Task: estimate the DFT-PBEsol result for zinc incorporated on the cobalt sublattice (Zn(Co)) in L11 CoPt (25% Zn).
Answer: unit-cell edge length a 2.683 Å, mean dopant-site bond length (CN = 12) 2.661 Å and change in cell volume per atom 1.965 %

Q: What does DFT-PBE give for the neutral nitrogen self-interstitial (N(i)) in monoclinic Y2Sc3InN6 in #8 (24-atom cell)?
A: The greatest distance moved by any host atom is 0.598 Å.

Q: What does MACE-MPA-0 (machine-learned potential) give for niobium incorporated on the tin sublattice (Nb(Sn)) (next to 3 S and 3 Se) in rhombohedral Sn4S5Se3 in #160 (1 in 8)?
A: The substitution energy is -1.30 eV.

Task: estimate the rSCAN result for a neutral Ti-on-Sr antisite in cubic SrTiO3 in Pm-3m (40-atom cell, from the pure elements) (remark: doubtful: it includes the strain energy of another functional's geometry).
Answer: E_f 4.44 eV

Q: What does DFT (LDA) give for a neutral carbon vacancy (V(C)) in cubic Ta4GeC3 in #215 (64-atom cell, from the pure elements)?
A: The E_f is 1.53 eV.

Task: estimate the DFT-PBE result for orthorhombic RuSeTe in #31 (remark: doubtful).
Answer: formation energy -0.36 eV/atom

Task: estimate the DFT-PBE result for a (110) slab of strontium monosulfide (SrS) (about 8 Å thick, with Ca for the outermost Sr).
Answer: conduction band minimum below the vacuum level 2.30 eV

Q: What does DFT-r2SCAN give for a neutral O interstitial in Cu4O3 in I41/amd (28-atom cell) (remark: doubtful)?
A: The total spin moment ms of the cell is 9.797 μB.